Calculations on ligand dissociation Ir(CH3C(O)CHC(CH2)O)(CO)2* → Ir(CO)2* + CH3C(O)CHC(CH2)O* on the (100) facet of Ir with r2SCAN+rVV10//rev-vdW-DF2 (remark: this method puts whole depositions too far uphill) yield a reaction energy with each species adsorbed separately of -0.35 eV.

Calculations on [Sn(CH3N5)(OH)(H2O)2]⁺(aq) + CH2N5⁻(aq) ⇌ [Sn(CH2N5)(CH3N5)(OH)](aq) + 2 H2O (ligand, in any protonation state: 5-aminotetrazolate) with ωB97M-V/SMD//B3LYP-D4 with no outer waters (remark: this method missed its lab check; the method's mean absolute error on like measurements is 9.3 log units) yield a log stability constant (log₁₀ K) at 25 °C of 5.8 and a standard Gibbs free energy of reaction at 25 °C of -33.3 kJ mol⁻¹.

Calculations on ZnO (wurtzite), Co content 33.3% of cation sites (zero stress, one Zn32Co16O48 special quasirandom structure (SQS)) with r2SCAN+rVV10 (remark: an electronic state is unsure) yield a V per cation of 23.40 Å³, a ratio of lattice constants c/a of 1.609, a mean internal coordinate u of 0.3801 and a net spin moment per supercell from a spin-parallel start of 48 Bohr magnetons.

Calculations on the aqueous cleavage of the In-O bond of [In(OH)3-OSi(OH)3]⁻ (a cluster model of a silicate of In) by HF with H3O⁺ (explicit solvation by 3 extra waters, 1 molar etchant in preassociated form, bond from metal to entering group formed first) with ωB97M-V/SMD//B3LYP-D4 (remark: this method missed its lab check; includes the metal's uptake of water; the metal may hold too few waters; forms with a further bridge, which can be much lower, were left out) yield a free energy of the product complex with respect to the isolated reactants at 25 °C of -95.6 kJ mol⁻¹.

With r2SCAN+rVV10//rev-vdW-DF2, we obtain for the reaction AlI3* → AlI2* + I* on Al-terminated θ-CuAl2(001) precovered with 2.2 Me-amd per nm² (1.83 nm² cell, Me-amd: N,N'-dimethylacetamidinate) (remark: the same calculation in rev-vdW-DF2 missed its lab check on clean surfaces' barriers; the layer has a lower arrangement that the search missed; the layer rearranges into a higher form than its reference, and a lower one may exist) an energy of the activated complex relative to the reactant in the gas phase of -2.21 eV.

Calculations on the complex formed by nitrogen on the oxygen site and magnesium on the zirconium site in m-ZrO2 (charge 0, spin 1/2, on the O site with 3 Zr at a mean 2.09 Å, about C1 symmetry, nucleus: Zr with 6 O at 2.11 to 2.22 Å and 1 N at 2.24 Å, 2.24 Å from the atom with the most spin) with DD-PBE0 on HSE06 geometries (remark: the isotropic part is numerically unsure by about 3 MHz; the isotropic part lacks core polarization) yield an isotropic component of the ⁹¹Zr hyperfine tensor of 14.4 MHz.

With HSE06 hybrid DFT, we obtain for the complex formed by yttrium on the lanthanum site and yttrium on the lanthanum site in A-type La2O3 (charge +1, spin 1/2, about Cs symmetry, nucleus: La with 7 O at 2.37 to 2.71 Å, 4.34 Å from the atom with the most spin) (remark: the isotropic part lacks core polarization) a smallest-magnitude principal value of the ¹³⁹La hyperfine tensor of 2.85 MHz, an intermediate-magnitude principal value of the HFC tensor A(¹³⁹La) of 2.92 MHz and a largest-magnitude principal value of the HFC tensor A(¹³⁹La) of 18.7 MHz.

With r2SCAN meta-GGA, we obtain for an In atom (with a share of the trapped electrons; neighbours O at 2.15, 2.24, 2.32 and 2.34 Å; nearest metal In at 3.35 Å; 1.91 Å from the defect) at an O vacancy (charge 0; the missing O was bonded to 3 In and 1 Zn; nearest metals In at 1.9 Å, Zn at 2.3 Å, In at 2.4 Å, In at 2.5 Å and Zn at 2.8 Å) in non-crystalline In–Ga–Zn oxide with [In]:[Ga]:[Zn] = 2:1:3 (remark: a learned potential made the glass; it may ionize in a larger cell) a s-electron gain inside the atomic sphere vs. the same atom with no defect of 0.15.

With PBEsol on r2SCAN geometries, we obtain for manganese diffusing interstitially in hexagonal TaB2 [P6/mmm] (remark: not checked against measurements) a migration barrier within the (001) plane of 2.48 eV, a 3D migration barrier of 3.07 eV, a solution energy at the highest saddle point, relative to bulk Mn of 7.74 eV, a true interstitial energy above the ground-state configuration on a host lattice site of 2.40 eV and an interstitial migration energy E_m along a path that never takes a substitutional site of 0.08 eV.

With rev-vdW-DF2, we obtain for the reaction AlH(hfac)* → AlH* + hfac* on Cu(111) (hfac: hexafluoroacetylacetonate) (remark: this method missed its lab check; a much lower path may exist) an E_TS − E_IS, with the adsorbed reactant as initial state of 2.50 eV.

With DD-r2SCAN, we obtain for selenium on the oxygen site in wurtzite ZnO (lowest-energy configuration for each charge state) (remark: not checked against measurements) a min eig(P_ij), elastic dipole tensor, q = +1, E_F − E_VBM = 0 (positive for expansion) of 13.3 eV, an intermediate principal double-force moment of the defect (elastic dipole, positive = expansive), charge +1, Fermi level at the top of the valence band of 18.7 eV and a P_1 in the +1 charge state for E_F = E_v (elastic dipole principal values ordered P_1 ≥ P_2 ≥ P_3, positive for dilatation of the crystal) of 18.7 eV.

With RPBE on rescaled rev-vdW-DF2 geometries, we obtain for subsurface interstitial F under the Mo(111) surface (1.9 F atoms/nm², most stable site up to 2.15 Å deep) (remark: the same calculation in rev-vdW-DF2 missed its lab check on pure metals) an absorption energy E_abs of F referenced to HF(g) − 1/2 H2(g) (negative when exothermic) of 3.87 eV and a relative energy vs. surface F of 5.14 eV.

Calculations on an O vacancy holding one H (charge 0; as H on metal; the missing O was bonded to 2 In and 1 Ga; nearest metals Ga at 1.8 Å, In at 2.3 Å, Zn at 2.9 Å, In at 3.0 Å and Ga at 3.1 Å) in a-InGaZnO4 (low density, 4.75 g/cc) with HSE06 hybrid DFT (remark: not checked against measurements; a learned potential made the glass) yield an E_q − ½(E_(q−1) + E_(q+1)) (> 0: charge state q never stable) of 0.91 eV.

With r2SCAN+rVV10, we obtain for Bi on C(111) diamond fully capped with H (one per top C atom), single-adatom limit (remark: this method missed its lab check on metal adatoms) an energy change on adsorbing an isolated atom on the surface (negative if bound) of -0.220 eV.

Calculations on Zr on Al's site in alpha-Al2O3 [R-3c] (neutral, 1 unpaired electron, 1e20 defects/cm³) with HSE06 (partly with r2SCAN force constants) + T-matrix and Boltzmann transport (remark: the same calculation in r2SCAN missed its lab check; leaves out scattering by the defect's spin or reorientation) yield an avg. phonon-defect scattering rate (ΔM only, f = 2 THz) of 0.52 ns⁻¹, an avg. phonon-defect scattering rate (ΔM only, f = 3 THz) of 3.9 ns⁻¹, an avg. phonon-defect scattering rate (ΔM only, f = 4 THz) of 25 ns⁻¹, an avg. phonon-defect scattering rate (ΔM only, f = 6 THz) of 200 ns⁻¹, an avg. phonon-defect scattering rate (ΔM only, f = 8 THz) of 81 ns⁻¹ and an avg. phonon-defect scattering rate (ΔM only, f = 12 THz) of 40 ns⁻¹.

Calculations on an isolated 0.65 nm thick (11-20) slab of hexagonal MoP [P-6m2] (slab of 4 atomic layers, ordered Cl adlayer (5.6 atoms/nm²) on the top surface, 300 K, transport along [1-100]) with PBEsol on rescaled r2SCAN geometries (remark: not checked against measurements; functionals differ widely on its moments; the adsorbed atoms are so close that they probably repel and overlap) yield a G_ball/W of 3.57 G₀/nm, a Sharvin conductance per unit cross section G_Sh/A of 0.430 ×10¹⁵ S/m², a ballistic conductance per unit area relative to bulk of 0.694, a σ/σ_bulk (same constant τ) of 0.241 and a ballistic conductance relative to the clean film along the same crystal direction of 1.11.

Calculations on the first transition state in the aqueous cleavage of the Si-O bond of Si(CH3)2-O in the ring Si(CH3)2O(SiH2O)2 (a cluster model of a low-k organosilicate) by HF2⁻ (3 further explicit waters, etchant at 1 mol/L, associative path; at this point: Si-F forms) with B3LYP-D4/C-PCM yield an interatomic distance r(Si-O) for the bond to the departing group of 1.762 Å, an absolute value of the imaginary frequency of 119 1/cm, a forming Si–F bond distance of 2.426 Å and a ∠(incoming group···central atom–leaving group) of 177 degrees.

Calculations on an O atom (in a molecule with no bond to the surface; bonded to H and C; accepting an H bond from O, donating an H bond to O) of intact adsorbed iPrOH on α-quartz SiO2(0001) with a geminal silanol density of 9.7 nm⁻² (adsorption density 0.70 nm⁻²) with PBEsol ΔSCF on r2SCAN+rVV10 geometries (remark: not checked against measurements) yield a core-electron binding-energy shift of O 1s relative to O bonded to H and C in isopropanol vapour of -0.31 eV.

Calculations on gaseous Re(C7H11)(CO)3 (C7H11 has SMILES C=C(C)[CH-]C(=C)C) (from the crystal with space group P21/m, 2 formula units per primitive cell, hypothetical packing copied from the Mn analogue) with rev-vdW-DF2 yield a dipole moment μ of 5.06 D, a lowest ω_harm of 49 1/cm and a Re-C bond length (avg.) of 2.175 Å.

Calculations on the reaction RhO(hfac)* → Rh(hfac)* + O* on Rh(100) (hfac: hexafluoroacetylacetonate) with harmonic transition-state theory on RPBE//rev-vdW-DF2 yield a log10 of the rate constant of the forward reaction in s⁻¹ at 200 °C of 8.6, a log10 of the rate constant of the forward reaction in s⁻¹ at 300 °C of 9.5 and a log10 of the rate constant of the forward reaction in s⁻¹ at 400 °C of 10.0.

With r2SCAN meta-GGA, we obtain for an In atom (bonded to 5 O at 2.06 to 2.18 Å) in amorphous In-Ga-Zn oxide (In:Ga:Zn = 1:3:6) (defect-free, quenched sample 7) (remark: such values missed their lab check, which had only other elements; a learned potential made the glass; the sign means little, as η is near 1) a ¹¹⁵In quadrupole coupling C_Q (eQV_zz/h) of 84 MHz and an electric field gradient asymmetry parameter of 0.98.

With CCSD(T)//ωB97X-D3(BJ), we obtain for the vapor-phase ligand metathesis of HfH2(CH3O)2 with AlH3 giving HfH3(CH3O) and AlH2(CH3O) (remark: not checked against measurements) a molar reaction enthalpy Δ_rH at T = 298 K of 72.7 kJ mol⁻¹.

Calculations on an O atom (bonded to 3 Zn; 3.40 Å from the defect) at an O vacancy (charge +2; the missing O was bonded to 2 Ga and 1 Zn; nearest metals Zn at 2.8 Å, Ga at 2.9 Å, Ga at 3.0 Å, Zn at 3.0 Å and Ga at 3.3 Å) in a-Ga-Zn-O (cation ratio Ga:Zn = 1:2) with HSE06 on r2SCAN geometries (remark: such values missed their lab check; a learned potential made the glass; includes a lasting rearrangement of the glass) yield a C_Q(¹⁷O) of 4.30 MHz.

Calculations on an O atom (bonded to 3 In and 1 Zn; to 2 In and 1 Zn without the defect; 3.81 Å from the defect) at an O vacancy holding one H (charge +1; as H on metal; the missing O was bonded to 4 In; nearest metals In at 2.0 Å, In at 2.5 Å, In at 2.6 Å, In at 3.4 Å and In at 4.2 Å) in non-crystalline In–Ga–Zn oxide with [In]:[Ga]:[Zn] = 10:1:1 with HSE06 on r2SCAN geometries (remark: such values missed their lab check; a learned potential made the glass) yield a C_Q(¹⁷O) of 2.89 MHz.

Calculations on the F⁻-induced scission of the Ti–O bond of TiF3-OSi(OH)3 (a model cluster for Ti silicate) in water (3 extra explicit H2O, [etchant] = 1 M, incoming ligand coordinates to the metal first) with ωB97M-V/C-PCM//B3LYP-D4 (remark: this method missed its lab check; the change with temperature is unreliable; the metal has fewer neighbors than in many solids, so may react far more easily than its film; the metal may hold too few waters; ωB97M-V's barriers on metals are below measured ones; forms with a further bridge, which can be much lower, were left out) yield a log10 k (Eyring, per bond, k in s⁻¹, 80 °C, 1 M etchant) of 6.4.

With r2SCAN meta-GGA, we obtain for a Ga atom (with a share of the trapped electrons; neighbours O at 1.88, 1.90 and 2.01 Å; nearest metal Ga at 2.64 Å; 1.57 Å from the defect) at an O vacancy (charge 0; the missing O was bonded to 1 In and 2 Ga; nearest metals Ga at 1.6 Å, Ga at 1.6 Å, In at 2.3 Å, Ga at 3.5 Å and Ga at 3.8 Å) in non-crystalline In–Ga–Zn oxide with [In]:[Ga]:[Zn] = 2:3:1 (remark: such values missed their lab check; a learned potential made the glass; the sign means little, as η is near 1) a NQCC C_Q for Ga-71 of 20.6 MHz and an electric field gradient asymmetry parameter of 0.99.

Calculations on an N vacancy near the interface of Si3N4 on the polar faces of Al0.25Ga0.75N (5.0 Å into the amorphous Si3N4 from interface 1, the metal face, (0001), of Al0.25Ga0.75N against Si3N4, at a site bonded to 3 Si) with r2SCAN meta-GGA (remark: one site in one model; one charge is only metastable; the glass itself may hold the carrier; includes a wider rearrangement of the stack; the carrier is trapped on other atoms nearby; the same calculation in HSE06 missed its lab check) yield a (+2/+1) charge transition level above the VBM of Al0.25Ga0.75N of 0.32 eV.

Calculations on the reaction La-O + NH3 → La-NH2 + H-O of one molecule with one La-O bond in a-La2Si2O7 (one 2.68 Å bond taken as typical, La (attacked, 7 O neighbours) and O (leaving, 1 Si and 3 La neighbours at 88°, 102° and 105° to the bond), once reacted) with r2SCAN+rVV10 (remark: a learned potential made the glass; other bonds change too) yield a La(attacked)–O(leaving) distance of 4.63 Å, a La(attacked)–N(molecule) distance of 2.33 Å, a r(N_mol···H_transferred) of 3.26 Å and a distance between the leaving-group oxygen and the transferring hydrogen of 1.03 Å.

With HSE06 band edges on the r2SCAN+rVV10 line-up, we obtain for a shorted capacitor of wurtzite Al0.67Sc0.33N (0001) between Mo(110) electrodes (8 cation planes thick, ordered alloy with zigzag chains of the rarer cation, at +1% biaxial strain, bcc Mo strained to fit the film, abrupt single-domain model) (remark: this method missed its lab check) an n-type SBH (polarization away from the interface) of 1.26 eV, an electron barrier Φ_e at the interface with positive bound polarization charge of 1.58 eV, a depth of the valence-band maximum below the electrode Fermi level (P away from the interface) of 2.73 eV and a p-type Schottky barrier with polarisation pointing towards the interface of 2.42 eV.

With TASK on r2SCAN geometries, we obtain for P-4m2 InAlP2 doped with 6.8×10^20 cm^-3 Se on P sites (3.12% substitution) (non-SOC calculation, ordered alloy host at its undoped r2SCAN lattice constants, periodic neutral impurity array) (remark: not checked against measurements) a free-electron density normalized to the dopant density (n/N_dop) of 1.

Calculations on the complex formed by nitrogen on the oxygen site and fluorine on the oxygen site in zircon-type ZrSiO4 (charge +1, spin 1/2, about Cs symmetry, nucleus: Zr with 6 O at 2.07 to 2.25 Å, 1 N at 2.22 Å and 1 F at 2.61 Å, 2.22 Å from the atom with the most spin) with DD-PBE0 on HSE06 geometries yield a quadrupole interaction constant eQV_zz/h for zirconium-91 of -47.7 MHz and an atomic spin population (Voronoi partitioning) of -0.005 electrons.

With PBEsol on HSE06 geometries, we obtain for iridium on the titanium site in rutile (TiO2) (charge +3, S = 1, approximately D2h symmetry) (remark: the ground state is unsure) a total spin-up minus spin-down population of the Ir atoms of 0.89 electrons, a total spin-up minus spin-down population of the O atoms of 1.03 electrons and a total spin-up minus spin-down population of the Ti atoms of 0.08 electrons.